HgIn4P4S (R3m)
functional: GGA-PBEsol
effective mass of electrons: 0.04 mₑ

CaMg2As2O8 (R-3)
functional: r²SCAN
hole conductivity effective mass (directional harmonic mean): 2.937 mₑ

Hf4MoSi3C8 (P3m1)
functional: PET-OMat-S (machine-learned potential)
lowest zone-center optical phonon frequency (negative if imaginary): 15.80 1/cm

HfNb3Co8Ru4 (Pm-3m)
functional: SevenNet-l3i5 (machine-learned potential)
mean atomic volume: 13 Å³ per atom

ordered HgS0.5Se0.5 (R3m), R3m ordering, 12% unlike pairs
functional: PET-OMat-S (machine-learned potential)
ΔHf: -0.2 eV/atom

Nb2CoCu (I4/mmm), +1.5% uniaxial strain parallel to [110]
functional: HSE
density of states N(E) averaged over approximately EF ± 0.2 eV: 0.710 states/eV per atom
elastic strain energy: 2.522 meV atom⁻¹
tension-positive uniaxial stress: 3.728 GPa

Rb2AgBiBr6 (Fm-3m), -2% uniaxial strain parallel to [111]
functional: PET-OMat-S (machine-learned potential)
elastic strain energy: 0.784 meV atom⁻¹
tension-positive uniaxial stress: -0.340 GPa

W2CrTe4Se2 (P3m1), ferromagnetic (10-10) sheets with alternating magnetization
functional: rev-vdW-DF2
remark: doubtful: the cells may differ in a second way, such as a distortion that only some of them made, so their differences needn't come from the stated change
E − E(FM start): -269.3 meV per Cr atom

CSe2 (P4_2/mnm), at 0.5 GPa
functional: PET-OMAD-S+D3(BJ) (machine-learned potential)
single-crystal elastic constant C44: 0.84 GPa
Voigt-Reuss-Hill Poisson ratio ν_VRH: 0.425

ordered In0.5Al0.5P0.75Sb0.25 (Cm)
functional: HSE
ΔHf: -0.4 eV/atom

WTiSiC3 (P3m1)
functional: r²SCAN
mean atomic volume: 12 Å³ per atom

γ-InSe, -1% uniaxial strain parallel to [1-100]
functional: HSE06+D3
cell length a: 4.001 Å
lattice parameter c: 25.74 Å
crystallographic density Dx: 5.375 g/cm3
average nearest-neighbor distance: 2.633 Å
shortest Se nearest-neighbour distance: 2.632 Å
largest Se–ligand distance in the first coordination shell: 2.638 Å
measured: unstrained InSe (rhombohedral, R3m): a = 4 Å (X-ray diffraction), density = 5.53 g/cm³